a-SiO₂ with 4.1 surface OH sites per nm², etch step (*O)SiF3 + H2S(g) → *OH + SiF3(SH)(g) (H2S breaking the last Si-O back bond; once the site has reacted with 2 HF), at the Si that starts bonded to F at 1.56, F at 1.57, F at 1.57 and O at 1.60 Å, whose 1.60 Å bond breaks, 1.45 nm² cell by RPBE//r²SCAN+rVV10 (remark: not checked against measurements; a better way to the gas may need less; one patch of a glass that a learned potential made; one site of one small amorphous model; the surface is metastable, as it has a lower form) => energy required to desorb the volatile reaction product -0.13 eV
glassy InGaZnO₄, O atom (bonded to 1 Ga and 3 Zn; 3.83 Å from the defect) at interstitial H (charge -1; as a hydroxyl; nearest metals Ga at 2.5 Å, Ga at 2.5 Å, Ga at 2.8 Å, Ga at 2.9 Å and In at 3.0 Å) by DFT (r2SCAN) (remark: such values missed their lab check; a learned potential made the glass; metals trap two of the electrons, and in HSE06 such forms are almost never as stable as charge +1; includes a lasting rearrangement of the glass; the sign means little, as η is near 1) => ¹⁷O NMR quadrupolar coupling parameter C_Q -2.79 MHz, η (EFG) 0.93